First-principles data

compound & symmetry & case & theory & result & measured \\
\hline
Zn4S3Se & Pm & +0.75% uniaxial strain along [001] & r²SCAN & longest distance from S to its first shell of neighbours 2.358 Å; mean transverse strain -0.211 % & - \\
InGa2AlO6 & R3 & -1.5% uniaxial strain along [1-100] & HSE06@PBE & calculated band gap 4.64 eV & - \\
GaAlCO & P3m1 & - & PBEsol & bulk modulus 127 GPa & - \\
silicon clathrate VIII & - & at 0.5 GPa & PBE & lattice constant a 10.08 Å; density 2.094 g/cm³; mean distance to the nearest neighbour 2.352 Å; shortest distance from Si to its first shell of neighbours 2.346 Å; longest distance from Si to its first shell of neighbours 2.410 Å; change in volume -0.617 % & Si (α) at ambient pressure: density 2.33 g/cm³ (298 K) \\